Calculated properties

[r2SCAN] Ti7WC8 in Fm-3m: formation energy per atom = -0.90 eV atom⁻¹
[HSE06] KInGe4Se8S2 in I-4: calculated minimum direct energy gap = 3.10 eV, calculated fundamental gap including spin–orbit effects = 2.94 eV